DFT results

[EAM (force field)] MoCoCu2 [P4/mmm, #123]: lowest optical phonon at the zone centre (negative if imaginary) = 138.6 cm⁻¹
[PBEsol+SOC] PuRu [Pm-3m, #221], +2.4% [110] uniaxial strain (remark: doubtful): calculated band gap = 0.00 eV
[r²SCAN+rVV10] Sn3Ge2Si3 [P3m1, #156], 2 GPa: density of states within about 0.2 eV of the Fermi level = 0.152 states/eV per atom
[PBEsol] AgSnTlS3 [Cmcm, #63], -1.6% equibiaxial strain in (001): onset of strong absorption (10 per μm) = 1.352 eV, reflectance at 589 nm = 46.89 %, refractive index at 589 nm = 4.617, refractive index at 193 nm = 1.370, extinction coefficient at 193 nm = 1.961